First-principles data

According to SevenNet-0 (machine-learned potential), the Pd-Cu-Sn compound Pd₂CuSn (Fm3̄m, #225) (remark: without LO-TO splitting) has a highest zone-center phonon of 133 cm⁻¹. According to HSE06+BSE, GeSnO₃ (Pm3̄m, #221) has a median energy of the optical transitions of 4.775 eV. According to r2SCAN+D4, C₄Br₂F₆Te (C2/c, #15) has a formation energy of -0.88 eV per atom. At the HSEsol level, silver indium gallium sulfide (Ag₂InGaS₄) (P3̄m1, #164) shows a calculated band gap of 1.76 eV. According to r2SCAN, Re5Ni (P4/mmm) has a calculated band gap of 0.00 eV. At the r2SCAN level, francium cesium sodium antimonide (FrCsNaSb) (P3̄m1, #164) shows an elastic constant C33 of 11.68 GPa, an elastic constant C44 of 7.94 GPa, a Poisson's ratio (Hill average) of 0.250, a longitudinal speed of sound in a polycrystal of 2.126 km/s, a transverse speed of sound in a polycrystal of 1.227 km/s and an elastic Debye temperature of 112.0 K. At the LDA level, the Ta-W-Mo compound TaW₅Mo (Fmm2, #42) shows a density of states within about 0.2 eV of the Fermi level of 0.426 states/eV per atom. At the WC level, cesium sodium gold antimonide (CsNa₂Au₃Sb₂) (R3̄m, #166) shows a bulk modulus of 27 GPa. At the RS-DDH level, CsIBr₆ (P1̄, #2) shows a calculated band gap of 3.28 eV. According to PBEsol, HgZn₃S₃Te (R3m, #160) has a volume of 22.6 Å³ per atom. According to r2SCAN+D3(BJ), AgSe2Br6 (P-1) (at 1 GPa) has a density of states within about 0.2 eV of the Fermi level of 0.370 states/eV per atom. At the MACE-MPA-0 (machine-learned potential) level, Mo4Rh8Co3Ru (Cm) shows a volume of 13.8 Å³ per atom.